| compound | case | method | remark | result |
|---|---|---|---|---|
| O-precovered Rh(111) (9.9 O per nm²) with adsorbed Rh(CO)2 | slab area 1.01 × 10⁻¹⁴ cm² per cell | r2SCAN+rVV10//rev-vdW-DF2 | the same calculation in rev-vdW-DF2 missed its lab check on clean surfaces; the search may have missed a lower arrangement of the layer; the slab's lower magnetic state isn't used | E_form using solid Rh and CH4, H2O and H2 gases as references 3.88 eV; shift in adsorption energy vs. the clean surface (positive if weaker) 1.15 eV |
| O vacancy near the interface in HfO2/SiO2/Si(001) | 2.2 Å into the amorphous SiO2 from interface 1, the upper (001) face of Si against SiO2, at a site bonded to 2 Si, Fermi level at the VBM of Si, against O2 molecules | r2SCAN | one site in one model; not checked against measurements | ΔHf (q = 0) 5.61 eV |
| W(OH)F4 adsorbate on W(110) | - | optB88-vdW//rev-vdW-DF2 | the same calculation in rev-vdW-DF2 missed its lab check | E_form using solid W and HF, H2O and H2 gases as references -5.28 eV |
| SiCl2OCH(CH2N(CH3)2)(CH3) adsorbed on the nickel-terminated (100) surface of δ-phase Ni2Si (indexed with b < a < c) | - | optB88-vdW//rev-vdW-DF2 | the same calculation in rev-vdW-DF2 missed its lab check | formation energy (against CH4(g), NH3(g), H2O(g), SiH4(g), HCl(g) and H2(g)) -0.87 eV |
| CH3CO adsorbed on Si-terminated IrSi(011) (axes b < a < c) | - | RPBE//rev-vdW-DF2 | the same calculation in rev-vdW-DF2 missed its lab check | formation energy relative to CH4(g), H2O(g) and H2(g) 2.05 eV |
| AlCp adsorbed on Al/Rh-terminated RhAl(110) | - | rev-vdW-DF2 | this method missed its lab check | formation energy (against AlCp(g)) -3.10 eV; formation energy, ΔE_form, using solid Al, CH4 gas and H2 gas as references 3.62 eV |
| BH adsorbed on Mo(321) | - | rev-vdW-DF2 | this method missed its lab check | ΔE_form (ref. BH3(g) and H2(g)) -2.09 eV |
| nitrogen substituting for oxygen in amorphous indium zinc oxide with In:Zn = 1:5 | site-averaged, Fermi level at the conduction band minimum (n-type limit), ½N2 and ½O2 references | HSE06 | a learned potential made the glass; not checked against measurements, and a related check on crystals missed; a single hole may be bound too weakly | charged-state formation energy (q = 0) 4.74 eV |